Q: What does r²SCAN give for Hf2Pt3 [Cmcm, no. 63] (in the Ti2Pt3 lattice)?
A: The mean distance to the nearest neighbour is 2.670 Å and the mean distance from the Hf site to its 12 nearest neighbours is 2.838 Å.

Q: What does r²SCAN give for Ca2Au4GaGe3 [P-4m2] (at 4 GPa)?
A: The volume is 19.5 Å³/atom.

Task: estimate the r²SCAN result for Ag3Rh3Ir6Al4 [Cm] (at 4 GPa).
Answer: volume 14.3 Å³/atom

Q: What does PBEsol+DMFT give for Fe5Co2Ni [F222]?
A: The largest lasting moment of a d shell in the paramagnet is 1.514 μB, the largest instantaneous moment of a d shell is 2.263 μB and the mass enhancement of the quasiparticles is 2.967.